Computed values

formula & symmetry & case & theory & remark & barrier to splitting gaseous CO2 in RPBE [eV] & transition-state energy for splitting CO2 in RPBE [eV] & energy of CO2's fragments side by side in RPBE [eV] \\
\hline
palladium tin silicide Pd$_{6}$SnSi$_{2}$ & No. 174 & (11$\bar{2}$1) face & RPBE & on the PdSi side of (11−21), nearest to Pd and Si & 0.93 & 0.93 & 0.22 \\